Calculated properties

[r²SCAN] amorphous oxide with a metal composition of In:Ga:Zn = 3:1:1, In atom (with a share of the trapped electrons; neighbours O at 2.17, 2.18 and 2.19 Å; nearest metal Zn at 3.01 Å; 1.89 Å from the defect) at an O vacancy with one H 2.7 Å away (charge -1; as H on metal; the missing O was bonded to 4 In; the metals nearest to the vacant site are In at 1.9 Å, In at 2.3 Å, In at 2.6 Å, In at 2.7 Å and In at 2.8 Å) (remark: not checked against measurements; a learned potential made the glass; it may ionize in a larger cell; metals trap two of the electrons, and in HSE06 such forms are almost never as stable as charge +1; without the cell's charged background, about 0.2 eV higher per unit of positive charge; with the core hole its sign may differ): initial-state contribution to the In 1s binding energy shift from the average over In atoms in the defect-free film = 0.05 eV, initial-state chemical shift of the In 1s XPS binding energy from the same atom's defect-free value = -0.03 eV
[r²SCAN] amorphous In-Ga mixed oxide with a molar In-to-Ga ratio of 1:1, In atom (with a share of the trapped electrons; neighbours O at 2.07, 2.17, 2.32 and 2.45 Å; nearest metal Ga at 2.96 Å; 1.64 Å from the defect) at an O vacancy (charge 0; the missing O was bonded to 3 In and 1 Ga; nearest metals In at 1.6 Å, In at 2.0 Å, Ga at 2.4 Å, In at 2.4 Å and In at 3.7 Å) (remark: not checked against measurements; a learned potential made the glass; with the core hole its sign may differ): initial-state contribution to the In 1s binding energy shift from the average over In atoms in the defect-free film = 0.42 eV, initial-state chemical shift of the In 1s XPS binding energy from the same atom's defect-free value = 0.18 eV
[r²SCAN] amorphous oxide with a metal composition of In:Ga:Zn = 3:1:2, In atom (bonded to 6 O; 3.90 Å from the defect) at an O vacancy holding one H (charge +1; as H on metal; the missing O was bonded to 3 In and 1 Ga; nearest metals Ga at 1.9 Å, In at 2.2 Å, In at 2.3 Å, In at 2.7 Å and Zn at 3.0 Å) (remark: not checked against measurements; a learned potential made the glass; without the cell's charged background, about 0.2 eV higher per unit of positive charge; with the core hole its sign may differ): initial-state contribution to the In 1s binding energy shift from the average over In atoms in the defect-free film = 0.08 eV, initial-state chemical shift of the In 1s XPS binding energy from the same atom's defect-free value = 0.07 eV
[r²SCAN] amorphous InGaZnO4 (cooled at 3 K/ps), In atom (bonded to 5 O; 3.95 Å from the defect) at an O vacancy (charge +2; the missing O was bonded to 2 In, 1 Ga and 1 Zn; nearest metals Zn at 2.3 Å, Ga at 2.3 Å, In at 2.4 Å, In at 2.4 Å and Zn at 3.7 Å) (remark: not checked against measurements; a learned potential made the glass; without the cell's charged background, about 0.2 eV higher per unit of positive charge; with the core hole its sign may differ): initial-state contribution to the In 1s binding energy shift from the average over In atoms in the defect-free film = 0.55 eV, initial-state chemical shift of the In 1s XPS binding energy from the same atom's defect-free value = 0.15 eV
[r²SCAN] amorphous In-Zn mixed oxide with a molar In-to-Zn ratio of 1:2, In atom (bonded to 6 O; 2.98 Å from the defect) at interstitial H (charge -1; as a hydroxyl; nearest metals Zn at 2.3 Å, Zn at 2.5 Å, In at 2.6 Å, In at 2.6 Å and In at 2.8 Å) (remark: not checked against measurements; a learned potential made the glass; it may ionize in a larger cell; metals trap two of the electrons, and in HSE06 such forms are almost never as stable as charge +1; includes a lasting rearrangement of the glass; without the cell's charged background, about 0.2 eV higher per unit of positive charge; with the core hole its sign may differ): initial-state contribution to the In 1s binding energy shift from the average over In atoms in the defect-free film = -0.17 eV, initial-state chemical shift of the In 1s XPS binding energy from the same atom's defect-free value = 0.21 eV
[r²SCAN] amorphous oxide with a metal composition of In:Ga:Zn = 1:4:1, In atom (bonded to 6 O; 3.57 Å from the defect) at an O vacancy holding one H (charge +1; as H on metal; the missing O was bonded to 1 In and 2 Ga; nearest metals Ga at 2.0 Å, In at 2.1 Å, Ga at 2.2 Å, Ga at 3.1 Å and In at 3.6 Å) (remark: not checked against measurements; a learned potential made the glass; without the cell's charged background, about 0.2 eV higher per unit of positive charge; with the core hole its sign may differ): initial-state contribution to the In 1s binding energy shift from the average over In atoms in the defect-free film = -0.37 eV, initial-state chemical shift of the In 1s XPS binding energy from the same atom's defect-free value = -0.11 eV
[r²SCAN] amorphous In-Zn mixed oxide with a molar In-to-Zn ratio of 2:1, In atom (neighbours O at 2.06, 2.07, 2.13, 2.17 and 2.30 Å; nearest metal In at 3.19 Å; 2.55 Å from the defect) at interstitial H (charge +1; as a hydroxyl; nearest metals In at 2.6 Å, In at 2.6 Å, In at 2.9 Å, In at 3.4 Å and In at 3.5 Å) (remark: not checked against measurements; a learned potential made the glass; without the cell's charged background, about 0.2 eV higher per unit of positive charge; with the core hole its sign may differ): initial-state contribution to the In 1s binding energy shift from the average over In atoms in the defect-free film = -0.14 eV, initial-state chemical shift of the In 1s XPS binding energy from the same atom's defect-free value = 0.38 eV
[r²SCAN] amorphous In-Zn mixed oxide with a molar In-to-Zn ratio of 1:1, In atom (bonded to 5 O; 2.46 Å from the defect) at an O vacancy with one H 4.6 Å away (charge -1; as H on metal; the missing O was bonded to 3 In and 1 Zn; the metals nearest to the vacant site are In at 1.7 Å, In at 2.3 Å, In at 2.5 Å, In at 2.5 Å and Zn at 3.5 Å) (remark: not checked against measurements; a learned potential made the glass; it may ionize in a larger cell; metals trap two of the electrons, and in HSE06 such forms are almost never as stable as charge +1; without the cell's charged background, about 0.2 eV higher per unit of positive charge; with the core hole its sign may differ): initial-state contribution to the In 1s binding energy shift from the average over In atoms in the defect-free film = 0.13 eV, initial-state chemical shift of the In 1s XPS binding energy from the same atom's defect-free value = -0.23 eV
[r²SCAN] amorphous oxide with a metal composition of In:Ga:Zn = 10:1:1, In atom (bonded to 5 O; to 6 O without the defect; 3.59 Å from the defect) at interstitial H (charge -1; as H on metal; nearest metals In at 1.9 Å, In at 2.0 Å, Zn at 2.5 Å, In at 3.0 Å and In at 3.6 Å) (remark: not checked against measurements; a learned potential made the glass; usually not the lowest form at this charge; without the cell's charged background, about 0.2 eV higher per unit of positive charge; with the core hole its sign may differ): initial-state contribution to the In 1s binding energy shift from the average over In atoms in the defect-free film = 0.48 eV, initial-state chemical shift of the In 1s XPS binding energy from the same atom's defect-free value = -0.12 eV
[r²SCAN] amorphous In-Ga mixed oxide with a molar In-to-Ga ratio of 3:1, In atom (bonded to 5 O; 3.71 Å from the defect) at interstitial H (charge -1; as H on metal; nearest metals In at 1.8 Å, In at 2.1 Å, In at 2.8 Å, In at 2.9 Å and In at 3.5 Å) (remark: not checked against measurements; a learned potential made the glass; usually not the lowest form at this charge; without the cell's charged background, about 0.2 eV higher per unit of positive charge; with the core hole its sign may differ): initial-state contribution to the In 1s binding energy shift from the average over In atoms in the defect-free film = 0.44 eV, initial-state chemical shift of the In 1s XPS binding energy from the same atom's defect-free value = 0.07 eV
[r²SCAN] amorphous oxide with a metal composition of In:Ga:Zn = 1:2:1, In atom (with a share of the trapped electrons; neighbours O at 2.10, 2.10, 2.44 and 2.47 Å; nearest metal Ga at 2.66 Å; 1.86 Å from the defect) at an O vacancy (charge 0; the missing O was bonded to 1 In and 2 Ga; nearest metals Ga at 1.6 Å, In at 1.9 Å, Ga at 2.4 Å, Zn at 2.8 Å and In at 3.6 Å) (remark: not checked against measurements; a learned potential made the glass; with the core hole its sign may differ): initial-state contribution to the In 1s binding energy shift from the average over In atoms in the defect-free film = 0.40 eV, initial-state chemical shift of the In 1s XPS binding energy from the same atom's defect-free value = 0.00 eV
[r²SCAN] amorphous oxide with a metal composition of In:Ga:Zn = 5:1:3, In atom (bonded to 5 O and 1 H; to 5 O without the defect; 1.94 Å from the defect) at an O vacancy holding two H (charge 0; as two H on metals; the missing O was bonded to 2 In and 2 Zn; nearest metals In at 2.1 Å, Zn at 2.3 Å, In at 2.4 Å, Zn at 2.6 Å and Zn at 3.7 Å) (remark: not checked against measurements; a learned potential made the glass; with the core hole its sign may differ): initial-state contribution to the In 1s binding energy shift from the average over In atoms in the defect-free film = 0.45 eV, initial-state chemical shift of the In 1s XPS binding energy from the same atom's defect-free value = 0.07 eV
[r²SCAN] amorphous In-Zn mixed oxide with a molar In-to-Zn ratio of 5:1, In atom (bonded to 5 O; 3.87 Å from the defect) at interstitial H (charge -1; as H on metal; nearest metals In at 1.8 Å, In at 1.9 Å, In at 2.1 Å, Zn at 3.1 Å and In at 3.4 Å) (remark: not checked against measurements; a learned potential made the glass; the structure isn't a minimum in HSE06; usually not the lowest form at this charge; without the cell's charged background, about 0.2 eV higher per unit of positive charge; with the core hole its sign may differ): initial-state contribution to the In 1s binding energy shift from the average over In atoms in the defect-free film = 0.20 eV, initial-state chemical shift of the In 1s XPS binding energy from the same atom's defect-free value = -0.32 eV
[r²SCAN] amorphous oxide with a metal composition of In:Ga:Zn = 1:1:2, In atom (bonded to 6 O; to 5 O without the defect; 3.43 Å from the defect) at an O vacancy (charge +2; the missing O was bonded to 4 In; nearest metals In at 2.3 Å, In at 2.4 Å, In at 2.4 Å, Zn at 2.8 Å and In at 3.3 Å) (remark: not checked against measurements; a learned potential made the glass; includes a lasting rearrangement of the glass; without the cell's charged background, about 0.2 eV higher per unit of positive charge; with the core hole its sign may differ): initial-state contribution to the In 1s binding energy shift from the average over In atoms in the defect-free film = 0.48 eV, initial-state chemical shift of the In 1s XPS binding energy from the same atom's defect-free value = -0.01 eV
[r²SCAN] amorphous In-Ga mixed oxide with a molar In-to-Ga ratio of 2:1, In atom (bonded to 5 O; 3.66 Å from the defect) at an O vacancy holding one H (charge -1; as H on metal; the missing O was bonded to 2 In and 1 Ga; nearest metals Ga at 1.9 Å, In at 2.2 Å, In at 2.3 Å, In at 3.0 Å and In at 3.6 Å) (remark: not checked against measurements; a learned potential made the glass; it may ionize in a larger cell; metals trap two of the electrons, and in HSE06 such forms are almost never as stable as charge +1; includes a lasting rearrangement of the glass; without the cell's charged background, about 0.2 eV higher per unit of positive charge; with the core hole its sign may differ): initial-state contribution to the In 1s binding energy shift from the average over In atoms in the defect-free film = -0.03 eV, initial-state chemical shift of the In 1s XPS binding energy from the same atom's defect-free value = -0.07 eV
[r²SCAN] amorphous oxide with a metal composition of In:Ga:Zn = 1:3:6, In atom (bonded to 5 O; 3.99 Å from the defect) at an O vacancy (charge 0; the missing O was bonded to 1 In, 1 Ga and 2 Zn; nearest metals In at 1.6 Å, Ga at 1.9 Å, Zn at 2.1 Å, Zn at 2.1 Å and Zn at 3.5 Å) (remark: not checked against measurements; a learned potential made the glass; with the core hole its sign may differ): initial-state contribution to the In 1s binding energy shift from the average over In atoms in the defect-free film = -0.08 eV, initial-state chemical shift of the In 1s XPS binding energy from the same atom's defect-free value = 0.15 eV